LAK on r2SCAN geometries run on amorphous In-Ga-Zn oxide (In:Ga:Zn = 1:1:4), Zn atom (bonded to 4 O; 3.75 Å from the defect) at interstitial H (charge -1; as H on metal; nearest metals Zn at 1.7 Å, In at 1.9 Å, Zn at 2.5 Å, In at 2.9 Å and Zn at 3.2 Å) (remark: such values missed their lab check; a learned potential made the glass; usually not the lowest form at this charge) finished: C_Q (e²qQ/h) of ⁶⁷Zn = 11.8 MHz
LAK on r2SCAN geometries run on amorphous In-Zn oxide (In:Zn = 1:1), Zn atom (bonded to 4 O; 3.95 Å from the defect) at interstitial H (charge -1; as a hydroxyl; nearest metals Zn at 2.5 Å, Zn at 2.6 Å, Zn at 2.7 Å, In at 2.8 Å and Zn at 3.0 Å) (remark: such values missed their lab check; a learned potential made the glass; it may ionize in a larger cell; metals trap two of the electrons, and in HSE06 such forms are almost never as stable as charge +1; includes a lasting rearrangement of the glass) finished: C_Q (e²qQ/h) of ⁶⁷Zn = -26.2 MHz
r²SCAN run on a-InGaZnO4 at a low density of 5.53 g/cm³, Zn atom (bonded to 3 O at 1.85 to 1.95 Å), pristine structure from quench run 2 (remark: such values missed their lab check; a learned potential made the glass) finished: C_Q (e²qQ/h) of ⁶⁷Zn = 46.2 MHz, asymmetry parameter of the nuclear quadrupole interaction = 0.52
LAK on r2SCAN geometries run on non-crystalline In–Ga–Zn oxide with [In]:[Ga]:[Zn] = 4:2:3, Zn atom (bonded to 4 O; 3.11 Å from the defect) at an O vacancy (charge +2; the missing O was bonded to 1 In, 2 Ga and 1 Zn; nearest metals In at 2.2 Å, Ga at 2.2 Å, Ga at 2.4 Å, Zn at 3.1 Å and Ga at 3.2 Å) (remark: such values missed their lab check; a learned potential made the glass; the structure isn't a minimum in HSE06) finished: C_Q (e²qQ/h) of ⁶⁷Zn = 23.6 MHz
r²SCAN run on amorphous In-Ga-Zn oxide (In:Ga:Zn = 1:1:2), Zn atom (bonded to 4 O at 1.87 to 2.12 Å), defect-free, quenched sample 6 (remark: such values missed their lab check; a learned potential made the glass) finished: C_Q (e²qQ/h) of ⁶⁷Zn = 25.9 MHz, asymmetry parameter of the nuclear quadrupole interaction = 0.69
r²SCAN run on a-InZnO (In:Zn = 1:5), Zn atom (bonded to 4 O; 3.55 Å from the defect) at interstitial H (charge +1; as a hydroxyl; nearest metals Zn at 2.4 Å, Zn at 2.4 Å, Zn at 2.4 Å, Zn at 2.5 Å and Zn at 2.5 Å) (remark: such values missed their lab check; a learned potential made the glass; the sign means little, as η is near 1) finished: C_Q (e²qQ/h) of ⁶⁷Zn = -14.6 MHz, asymmetry parameter of the nuclear quadrupole interaction = 0.90
HSE06 on r2SCAN geometries run on non-crystalline In–Ga–Zn oxide with [In]:[Ga]:[Zn] = 2:1:2, Zn atom (bonded to 4 O at 1.93 to 1.97 Å), pristine structure from quench run 3 (remark: such values missed their lab check; a learned potential made the glass) finished: C_Q (e²qQ/h) of ⁶⁷Zn = 16.9 MHz
r2SCAN with semicore states run on non-crystalline In–Ga–Zn oxide with [In]:[Ga]:[Zn] = 1:3:6, Zn atom (bonded to 5 O at 1.96 to 2.19 Å), pristine structure from quench run 4 (remark: such values missed their lab check; a learned potential made the glass) finished: C_Q (e²qQ/h) of ⁶⁷Zn = 22.2 MHz
HSE06 on r2SCAN geometries run on non-crystalline In–Ga–Zn oxide with [In]:[Ga]:[Zn] = 2:2:1, Zn atom (bonded to 3 O; to 4 O without the defect; 3.20 Å from the defect) at interstitial H (charge -1; as a hydroxyl; nearest metals Ga at 2.7 Å, Zn at 2.7 Å, In at 2.9 Å, In at 2.9 Å and In at 3.1 Å) (remark: such values missed their lab check; a learned potential made the glass; metals trap two of the electrons, and in HSE06 such forms are almost never as stable as charge +1) finished: C_Q (e²qQ/h) of ⁶⁷Zn = 19.7 MHz
LAK on r2SCAN geometries run on a-InZnO (In:Zn = 1:2), Zn atom (bonded to 3 O and 1 H; to 3 O without the defect; 1.82 Å from the defect) at interstitial H (charge -1; as H on metal; nearest metals Zn at 1.7 Å, Zn at 1.8 Å, In at 2.1 Å, Zn at 3.1 Å and Zn at 3.7 Å) (remark: such values missed their lab check; a learned potential made the glass; usually not the lowest form at this charge) finished: C_Q (e²qQ/h) of ⁶⁷Zn = 32.0 MHz
HSE06 on r2SCAN geometries run on non-crystalline In–Ga–Zn oxide with [In]:[Ga]:[Zn] = 3:1:2, Zn atom (bonded to 5 O at 2.04 to 2.22 Å), pristine structure from quench run 6 (remark: such values missed their lab check; a learned potential made the glass) finished: C_Q (e²qQ/h) of ⁶⁷Zn = -6.9 MHz
HSE06 on r2SCAN geometries run on a-InZnO (In:Zn = 1:3), Zn atom (bonded to 4 O; 2.56 Å from the defect) at interstitial H (charge -1; as a hydroxyl; nearest metals In at 2.4 Å, Zn at 2.5 Å, Zn at 2.6 Å, Zn at 2.8 Å and Zn at 2.9 Å) (remark: such values missed their lab check; a learned potential made the glass; it may ionize in a larger cell; metals trap two of the electrons, and in HSE06 such forms are almost never as stable as charge +1; includes a lasting rearrangement of the glass) finished: C_Q (e²qQ/h) of ⁶⁷Zn = 21.9 MHz
LAK on r2SCAN geometries run on amorphous In-Ga-Zn oxide (In:Ga:Zn = 5:1:3), Zn atom (bonded to 4 O; 2.47 Å from the defect) at an O vacancy holding one H (charge +1; as H on metal; the missing O was bonded to 2 In and 2 Zn; nearest metals Zn at 1.7 Å, In at 2.5 Å, In at 2.7 Å, Zn at 2.8 Å and Ga at 3.1 Å) (remark: such values missed their lab check; a learned potential made the glass; includes a lasting rearrangement of the glass) finished: C_Q (e²qQ/h) of ⁶⁷Zn = 24.4 MHz
HSE06 on r2SCAN geometries run on non-crystalline In–Ga–Zn oxide with [In]:[Ga]:[Zn] = 5:1:6, Zn atom (bonded to 4 O at 1.91 to 2.10 Å), pristine structure from quench run 4 (remark: such values missed their lab check; a learned potential made the glass) finished: C_Q (e²qQ/h) of ⁶⁷Zn = -23.0 MHz
HSE06 on r2SCAN geometries run on amorphous In-Ga-Zn oxide (In:Ga:Zn = 2:1:1), Zn atom (bonded to 4 O; to 5 O without the defect; 2.39 Å from the defect) at an O vacancy (charge +2; the missing O was bonded to 2 In and 2 Zn; nearest metals Zn at 2.2 Å, Zn at 2.4 Å, In at 2.5 Å, In at 2.7 Å and Ga at 2.9 Å) (remark: such values missed their lab check; a learned potential made the glass; includes a lasting rearrangement of the glass) finished: C_Q (e²qQ/h) of ⁶⁷Zn = 42.2 MHz
r²SCAN run on non-crystalline In–Ga–Zn oxide with [In]:[Ga]:[Zn] = 3:2:1, Zn atom (bonded to 4 O; 3.77 Å from the defect) at interstitial H (charge -1; as H on metal; nearest metals In at 1.7 Å, In at 2.0 Å, Ga at 2.6 Å, Ga at 2.7 Å and Ga at 3.5 Å) (remark: such values missed their lab check; a learned potential made the glass; usually not the lowest form at this charge) finished: C_Q (e²qQ/h) of ⁶⁷Zn = 23.7 MHz, asymmetry parameter of the nuclear quadrupole interaction = 0.58
LAK on r2SCAN geometries run on non-crystalline In–Ga–Zn oxide with [In]:[Ga]:[Zn] = 1:3:2, Zn atom (bonded to 4 O at 1.90 to 2.02 Å), pristine structure from quench run 7 (remark: such values missed their lab check; a learned potential made the glass) finished: C_Q (e²qQ/h) of ⁶⁷Zn = -16.8 MHz
LAK on r2SCAN geometries run on amorphous In-Ga-Zn oxide (In:Ga:Zn = 4:1:1), Zn atom (bonded to 4 O at 1.91 to 2.06 Å), defect-free, quenched sample 1 (remark: such values missed their lab check; a learned potential made the glass; the sign means little, as η is near 1) finished: C_Q (e²qQ/h) of ⁶⁷Zn = -24.2 MHz
LAK on r2SCAN geometries run on amorphous Ga-Zn oxide (Ga:Zn = 1:2), Zn atom (bonded to 4 O; 3.27 Å from the defect) at an O vacancy holding two H (charge +2; as one H on metal and a hydroxyl; the missing O was bonded to 1 Ga and 3 Zn; nearest metals Ga at 1.9 Å, Zn at 1.9 Å, Zn at 2.1 Å, Zn at 2.8 Å and Zn at 3.3 Å) (remark: such values missed their lab check; a learned potential made the glass) finished: C_Q (e²qQ/h) of ⁶⁷Zn = -24.2 MHz
HSE06 on r2SCAN geometries run on a-GaZnO (Ga:Zn = 1:5), Zn atom (bonded to 3 O; 3.36 Å from the defect) at interstitial H (charge +1; as a hydroxyl; nearest metals Zn at 2.3 Å, Zn at 2.4 Å, Zn at 2.5 Å, Zn at 2.7 Å and Zn at 2.7 Å) (remark: such values missed their lab check; a learned potential made the glass; includes a lasting rearrangement of the glass) finished: C_Q (e²qQ/h) of ⁶⁷Zn = 53.6 MHz
LAK on r2SCAN geometries run on amorphous In-Ga-Zn oxide (In:Ga:Zn = 1:2:1), Zn atom (bonded to 4 O; 3.92 Å from the defect) at an O vacancy (charge +2; the missing O was bonded to 1 In and 2 Ga; nearest metals Ga at 2.1 Å, In at 2.4 Å, Ga at 2.5 Å, Ga at 3.2 Å and Ga at 3.4 Å) (remark: such values missed their lab check; a learned potential made the glass) finished: C_Q (e²qQ/h) of ⁶⁷Zn = -25.8 MHz
r²SCAN run on amorphous Ga-Zn oxide (Ga:Zn = 2:1), Zn atom (bonded to 4 O; 2.88 Å from the defect) at interstitial H (charge +1; as a hydroxyl; nearest metals Zn at 2.2 Å, Zn at 2.4 Å, Zn at 2.5 Å, Ga at 2.7 Å and Zn at 2.9 Å) (remark: such values missed their lab check; a learned potential made the glass; the sign means little, as η is near 1) finished: C_Q (e²qQ/h) of ⁶⁷Zn = 12.8 MHz, asymmetry parameter of the nuclear quadrupole interaction = 0.95